First-principles data

tI32-BaGe3; PBEsol; density of states N(E) averaged over approximately E_F ± 0.4 eV: 0.412 states/eV per atom; G_H: 38.75 GPa; Young's modulus (Voigt–Reuss–Hill average): 93.25 GPa; elastic modulus C11: 100.7 GPa; elastic modulus C12: 23.01 GPa; elastic modulus C13: 28.81 GPa
Mg5In [Cmmm]; SCAN; density of states N(E) averaged over approximately E_F ± 0.4 eV: 0.427 states/eV per atom
TaSnSSe3 [P3m1], iodine on the sulfur site (IS), sublattice concentration 1/4; rev-vdW-DF2 (remark: doubtful: the average over energy may be far from the value at the Fermi level itself, and can even change the other way); density of states N(E) averaged over approximately E_F ± 0.4 eV: 0.336 states/eV per atom
Ti2ZnSb3 [P-4m2], neutral titanium vacancy (VTi), 24-atom host supercell; HSE06; density of states N(E) averaged over approximately E_F ± 0.4 eV: 0.486 states/eV per atom
MnN (manganese mononitride) [I4/mmm], phosphorus on the nitrogen site (PN), sublattice concentration 1/16; PBEsol; density of states N(E) averaged over approximately E_F ± 0.4 eV: 0.549 states/eV per atom; spin polarisation in the vicinity of the Fermi level: -0.33 %; highest spin moment of any atom: 2.876 μ_B
YIrZn [P31m], gadolinium on the yttrium site (GdY), sublattice concentration 1/9; HSE12; density of states N(E) averaged over approximately E_F ± 0.4 eV: 0.356 states/eV per atom; spin polarisation in the vicinity of the Fermi level: 2.49 %; net spin magnetization integrated over the cell: 7.105 μ_B; highest spin moment of any atom: 7.092 μ_B
La2Pd3AuP4 [P-4m2]; rev-vdW-DF2; density of states N(E) averaged over approximately E_F ± 0.4 eV: 0.354 states/eV per atom
Ti4MoRu3 [P4/mmm], hafnium on the titanium site (HfTi) (next to 8 Ru), sublattice concentration 1/16; r2SCAN; density of states N(E) averaged over approximately E_F ± 0.4 eV: 0.548 states/eV per atom
Be17Zr2 [R-3m], Ti substituting for Zr, 1 in 4; HSE06; density of states N(E) averaged over approximately E_F ± 0.4 eV: 0.142 states/eV per atom
Zr4CoGa [P4/mcc]; PBEsol; density of states N(E) averaged over approximately E_F ± 0.4 eV: 1.258 states/eV per atom
Ca6VO8 [Fm-3m]; OFR2 (remark: doubtful: the average over energy may be far from the value at the Fermi level itself, and can even change the other way); density of states N(E) averaged over approximately E_F ± 0.4 eV: 0.269 states/eV per atom
RhAl3 [P42/mnm], Ga substituting for Al (2-fold site), 1 in 24; HISS; density of states N(E) averaged over approximately E_F ± 0.4 eV: 0.146 states/eV per atom